Calculated properties

a single Pt adatom on Cu(100) under 1.5% of biaxial tension; r2SCAN+rVV10; energy change upon incorporation by exchange with a surface atom: -0.542 eV